Computed values

r²SCAN+rVV10 run on Y2NiBi4 in P-4m2 finished: magnetic moment per atom = 0.0 μB per atom
r2SCAN run on Mg3ZnS4 in Pmn21 finished: magnetic moment per atom = 0.0 μB per atom
r2SCAN run on LaNiO3 in R-3c finished: magnetic moment per atom = 0.2 μB per atom
r2SCAN run on Ba2Mg3Si4 in Cmcm finished: magnetic moment per atom = 0.0 μB per atom